r²SCAN on r²SCAN+rVV10 geometries run on OH-terminated α-cristobalite SiO2(101) bearing 4.9 single Si–OH groups per square nanometer, adsorbed product of the step O-Ni(C5H5)* + H2S → O-Ni(SH)* + CpH (earlier: NiCp2 binds at O-H and loses Cp as CpH), 0.61 nm⁻² coverage (remark: the product may have lower forms) finished: vacuum level with the adsorbate relative to that of the adsorbate-free surface = -0.18 eV